When Ir on Sr's site in Aurivillius-phase SrBi2Ta2O9 (Cmc21) is calculated with r2SCAN with HSE06 band edges (remark: such peaks were too low in GaN), the luminescence peak if a centre of charge +2 captures an electron radiatively is 1.01 eV.